| compound | symmetry | case | functional | remark | result |
|---|---|---|---|---|---|
| amorphous HfO2 on amorphous Al2O3 | - | O atom (bonded to 3 Al at 1.73 to 1.87 Å; 4.8 Å from the defect's centre; 4.2 Å into the amorphous Al2O3 from the interface) at an O vacancy (charge 0; 3.1 Å into the amorphous Al2O3 from the interface) in a stack | r²SCAN ΔSCF on HSE06 geometries | atoms' shifts narrowly missed their lab check; one small model of the interface | O 1s chemical shift from the average binding energy in the bulk-like region of the amorphous Al2O3 in the absence of the defect 0.12 eV |
| amorphous Al2O3 film with Mo(110) top and bottom electrodes and 6.2 × 10¹⁴ cm⁻² of extra oxygen | - | O atom (bonded to 3 Al at 1.76 to 2.01 Å; 3.5 Å from the defect's centre; 3.5 Å into the amorphous Al2O3 from the electrode's outer plane) at La on Al's site (2.4 Å into the amorphous Al2O3 from the electrode's outer plane) in a stack | r²SCAN ΔSCF | atoms' shifts narrowly missed their lab check; one small model of the interface; the stack has a lower, rebuilt form; the shift's zero is unsure by a few tenths of an eV | O 1s XPS peak shift toward higher binding energy relative to the mean line of defect-free a-Al2O3 at 3–5.5 Å from the metal -0.06 eV |
| beta-Ga2O3 | No. 12 | Li_i–Ca_Ga pair, charge 0, on the Ga site with 6 O at 1.94 to 2.07 Å, atom: O with 1 Li at 1.79 Å, 2 Ga at 1.83 to 1.95 Å and 1 Ca at 2.23 Å, 1.8 Å from the defect | PBEsol ΔSCF on r²SCAN geometries | such values missed their lab check | O 1s BE shift referenced to the same crystallographic site in the pristine host -0.27 eV; O 1s core-level shift with respect to the site-averaged pristine bulk value -0.49 eV |
| Al2O3 layer on the (001) surface of silicon | - | O atom (bonded to 1 Si at 1.80 Å and 2 Al at 1.84 to 1.95 Å; 1.8 Å from the defect's centre; 1.6 Å into the amorphous Al2O3 from the interface) at a Si dangling bond (backed by two Si and one O) (charge +1; 0.1 Å into the Si from the interface) in a stack | HSE06 ΔSCF | atoms' shifts narrowly missed their lab check; one small model of the interface | O 1s core-level shift (CLS) referenced to the same atom in the defect-free cell 2.32 eV |
| amorphous Al2O3 on an amorphous In3GaZn2O8 substrate | - | O atom (bonded to 2 Al at 1.72 to 1.73 Å and 1 In at 2.24 Å; 2.9 Å from the defect's centre; 0.6 Å into the amorphous In3GaZn2O8 from the interface) at an O vacancy (charge 0; 1.2 Å into the amorphous Al2O3 from the interface) in a stack | PBEsol ΔSCF on HSE06 geometries | atoms' shifts narrowly missed their lab check; one small model of the interface | O 1s core-level shift (CLS) referenced to the same atom in the defect-free cell -0.16 eV; initial-state component of the O 1s CLS vs. the same atom in the defect-free cell 0.00 eV; final-state component of the O 1s CLS vs. the same atom in the defect-free cell -0.16 eV |
| amorphous Al2O3 on an amorphous InGa3Zn2O8 substrate | - | O atom (bonded to 2 Al at 1.70 to 1.81 Å with an angle of 156°; 4.7 Å from the defect's centre; 3.7 Å into the amorphous Al2O3 from the other interface) at an O vacancy (charge 0; 5.2 Å into the amorphous Al2O3 from the interface) in a stack | PBEsol ΔSCF on HSE06 geometries | atoms' shifts narrowly missed their lab check; one small model of the interface | O 1s chemical shift from the average binding energy in the bulk-like region of the amorphous Al2O3 in the absence of the defect -1.40 eV; O 1s initial-state shift with respect to the average binding energy in the interior of the amorphous Al2O3 without the defect -1.02 eV; core-hole screening part of the oxygen 1s XPS peak shift from the mean position inside the defect-free amorphous Al2O3 layer -0.38 eV |
| monoclinic HfO2 | P21/c | S on O's site next to Zr on Hf's site, charge +2, on the O site with 3 Hf at 2.04 to 2.14 Å, atom: O with 1 S at 1.71 Å, 2 Hf at 2.15 to 2.24 Å and 1 Zr at 2.28 Å, 1.7 Å from the defect | PBEsol ΔSCF on r²SCAN geometries | such values missed their lab check | O 1s BE shift referenced to the same crystallographic site in the pristine host 2.40 eV; O 1s core-level shift with respect to the site-averaged pristine bulk value 2.17 eV |
| amorphous ZrO2 on an amorphous SiO2 substrate | - | O atom (bonded to 3 Zr at 1.97 to 2.60 Å; 1.5 Å from the defect's centre; 2.1 Å into the amorphous ZrO2 from the interface) at an O vacancy (charge 0; 2.8 Å into the amorphous ZrO2 from the interface) in a stack | PBEsol ΔSCF on HSE06 geometries | atoms' shifts narrowly missed their lab check; one small model of the interface; includes a wider rearrangement of the stack; atoms move off their sites | O 1s core-level shift (CLS) referenced to the same atom in the defect-free cell -0.49 eV; initial-state component of the O 1s CLS vs. the same atom in the defect-free cell -0.29 eV; final-state component of the O 1s CLS vs. the same atom in the defect-free cell -0.20 eV |
| HfO2/SiO2/Si0.5Ge0.5(001) (channel strained to Si) | - | mean line of the regular O atoms inside the amorphous SiO2 on the channel's lower face in a stack | r²SCAN ΔSCF on HSE06 geometries | one small model of the interface; the alloy is an ordered stand-in; includes this model's interface dipole | O 1s BE shift (vs. mean line inside the a-SiO2 on top of the channel) -0.03 eV |
| amorphous In-Ga-Zn-O (In:Ga:Zn = 5:1:6) | - | O atom (neighbours Zn at 1.98 Å (which has 5 O), In at 2.01 Å (4 O), In at 2.04 Å (4 O); 3.12 Å from the defect) at an O vacancy holding one H (charge +1; as H on metal; the missing O was bonded to 2 In and 1 Ga; nearest metals Ga at 1.8 Å, In at 2.5 Å, In at 2.5 Å, Zn at 3.2 Å and In at 3.6 Å) | r²SCAN ΔSCF | not checked against measurements; a learned potential made the glass; without the cell's charged background, about 0.2 eV higher per unit of positive charge | ΔBE(O 1s) relative to the O mean in the defect-free film 0.77 eV |
| model 2 of an amorphous SiO2 film on amorphous InGaZnO4 | - | O atom (bonded to 1 Zn at 1.91 Å and 2 In at 2.10 to 2.23 Å; 2.7 Å from the defect's centre; 1.5 Å into the amorphous InGaZnO4 from the interface) at Cu on Ga's site with added H (charge 0; spin moment 1 μB; 3.6 Å into the amorphous InGaZnO4 from the interface) in a stack | r²SCAN ΔSCF on HSE06 geometries | atoms' shifts narrowly missed their lab check; one small model of the interface; the mean of any spin-split line; a lower structure may be missing | O 1s chemical shift from the average binding energy in the bulk-like region of the amorphous InGaZnO4 in the absence of the defect -0.56 eV |
| rutile GeO2 | No. 136 | Sb_Ge–Al_Ge pair, charge 0, atom: O with 1 Ge at 1.89 Å, 1 Al at 1.90 Å and 1 Sb at 1.93 Å, 1.9 Å from the defect | PBEsol ΔSCF on r²SCAN geometries | such values missed their lab check | O 1s core-level shift (CLS) referenced to the ideal bulk crystal -0.01 eV |
| TiN(111)/orthorhombic Hf0.5Zr0.5O2/TiN(111) stack with 5.6 additional O atoms per nm² | - | O atom (bonded to 1 Ti at 1.91 Å and 2 Zr at 2.01 to 2.13 Å; 2.5 Å from the defect's centre; 1.9 Å into the orthorhombic Hf0.5Zr0.5O2 from the electrode's outer plane that the polarization points away from) at interstitial O (1.5 Å into the orthorhombic Hf0.5Zr0.5O2 from the electrode's outer plane that the polarization points away from) in a stack | LAK ΔSCF on r²SCAN geometries | atoms' shifts narrowly missed their lab check; one small model of the interface; the oxide has a head-to-head domain wall; includes a wider rearrangement of the stack; atoms move off their sites | O 1s core-level shift (CLS) referenced to the same atom in the defect-free cell -0.92 eV |
| Al2O3-covered GaN(0001) | - | O atom (bonded to 3 Al at 1.79 to 1.84 Å; 5.2 Å from the defect's centre; 3.1 Å into the amorphous Al2O3 from the interface at the Ga face (0001) of GaN) at an O vacancy (charge +2; 1.1 Å into the amorphous Al2O3 from the interface at the Ga face (0001) of GaN) in a stack | r²SCAN ΔSCF on HSE06 geometries | atoms' shifts narrowly missed their lab check; one small model of the interface; the glass has partly ordered; includes a wider rearrangement of the stack | O 1s core-level shift (CLS) referenced to the same atom in the defect-free cell 0.93 eV |
| fully NH-covered TiN(111), with NH on the N sites that continue the bulk lattice | - | O atom (bonded to Ti of the surface; accepting an H bond from O) of reacted H2O2 (split into O (on Ti) and H2O (with no bond to the surface)), adsorbate coverage of 1.08 per nm² | PBEsol ΔSCF on r²SCAN+rVV10 geometries | not checked against measurements; an idealized termination; other products may be lower | O 1s core-level shift relative to O bonded to H and O in gas-phase H2O2 (adsorbate-free surface's work function added) -8.95 eV |
| cubic Sc2O3 | Ia-3 | Mg on Sc's site next to Mg on Sc's site, charge 0, on the Sc site with 6 O at 2.08 to 2.16 Å and the Sc site with 6 O at 2.12 Å, atom: O with 1 O at 1.53 Å, 2 Mg at 2.04 to 2.34 Å and 1 Sc at 2.29 Å, 2.0 Å from the defect | HSE06 ΔSCF on r²SCAN geometries | such values missed their lab check | O 1s core-level shift (CLS) referenced to the ideal bulk crystal 2.45 eV |